DFT results

crystal  symmetry  case  functional  result
scandium(III) chloride  R3̄, no. 148  temperature: 600, doping: 21  a constant relaxation time in r2SCAN with spin-orbit coupling  Seebeck coefficient with 10²¹ electrons per cm³ at 600 K from the bands alone -250 μV/K; Seebeck coefficient with 10²¹ holes per cm³ at 600 K from the bands alone 158 μV/K
ScSeCl  Pmmn, no. 59  temperature: 600, doping: 21  a constant relaxation time in r2SCAN with spin-orbit coupling  Seebeck coefficient with 10²¹ electrons per cm³ at 600 K from the bands alone -155 μV/K; Seebeck coefficient with 10²¹ holes per cm³ at 600 K from the bands alone 30 μV/K
Sr₂PdH₄  Pnma, no. 62  temperature: 600, bands: hse06, doping: 21  Boltzmann transport at a constant relaxation time (r2SCAN's bands fitted to HSE06's, with spin-orbit coupling)  Seebeck coefficient with 10²¹ electrons per cm³ at 600 K from the bands alone -77 μV/K; conductivity mass with 10²¹ electrons per cm³ at 600 K 0.89 mₑ; complexity factor with 10²¹ electrons per cm³ at 600 K 1.9; peak power factor with electrons at 600 K for 10 fs 26.4 μW/(cm K²); peak power factor with electrons at 600 K for 10 fs along the best axis 40.6 μW/(cm K²); ratio of the best axis's peak power factor with electrons at 600 K to the worst axis's at that doping 6.4
Tl3VS4  I-43m  temperature: 600, doping: 21  a constant relaxation time in r2SCAN with spin-orbit coupling  Seebeck coefficient with 10²¹ electrons per cm³ at 600 K from the bands alone -199 μV/K; Seebeck coefficient with 10²¹ holes per cm³ at 600 K from the bands alone 216 μV/K
KAg3TiSe4  P-43m  -  a constant relaxation time in r2SCAN with spin-orbit coupling  Seebeck coefficient with 10²¹ electrons per cm³ at 600 K from the bands alone -148 μV/K; Seebeck coefficient with 10²¹ holes per cm³ at 600 K from the bands alone 110 μV/K
PMW  R3̄, no. 148  temperature: 600, bands: hse06, doping: 21  Boltzmann transport at a constant relaxation time (r2SCAN's bands fitted to HSE06's, with spin-orbit coupling)  Seebeck coefficient with 10²¹ electrons per cm³ at 600 K from the bands alone -154 μV/K; conductivity mass with 10²¹ electrons per cm³ at 600 K 1.58 mₑ; complexity factor with 10²¹ electrons per cm³ at 600 K 2.8; peak power factor with electrons at 600 K for 10 fs 42.0 μW/(cm K²); peak power factor with electrons at 600 K for 10 fs along the best axis 51.0 μW/(cm K²); ratio of the best axis's peak power factor with electrons at 600 K to the worst axis's at that doping 1.4